crystal, symmetry, system, theory, remark, result
aluminum chloride (AlCl3), R-3, "2D form, 2-layer stack", r2SCAN+D3(BJ), doubtful, hole mass (harmonic mean over directions) 1.986 m_e
cobalt nickel selenide (Co5NiSe8), I-4m2, "neutral native nickel interstitial, pure-element reservoirs, 28-atom supercell", DFT-HSE06, doubtful: it includes the strain energy of another functional's geometry, formation energy 0.55 eV
tetradymite-type Sb2SeTe2, -, "silicon substitutional on tellurium, substitution level 1/14", rVV10, -, substitution energy 1.88 eV
ordered Sn0.4375Si0.0625Ge0.5, P1, -, DFT-HSE06, -, computed gap between filled and empty levels 0.083 eV
V-Mo compound V3Mo4, I4/mmm, "(100) surface, t_film = 6.1 Å", BEEF-vdW, -, computed band gap 0.00 eV
Ti-Ir-Ni compound Ti2Ir9Ni, P4/mmm, "neutral iridium antisite on the titanium site, pure-element reservoirs, 48-atom supercell", DFT-PBEsol, -, formation energy 2.90 eV
W2TiMoTe8, P3m1, "neutral W vacancy (site 2 of 2), 36-atom cell", r2SCAN-L, -, density of states within about 0.4 eV of the Fermi level 0.516 states/eV per atom
BaZn, P63/mmc, "(10-10) surface, 12.0 Å film", DFT-r2SCAN, -, surface energy 0.59 J/m²